Simulation summary

Crystal  Space group  Functional  Remark  Enthalpy of formation [eV per atom]
D023-ZrGa3  I4/mmm  DFT (LDA)  doubtful: it includes the strain energy of another functional's geometry  -0.56
cubic IrCu intermetallic  Pm-3m  DFT (r2SCAN)  -  0.30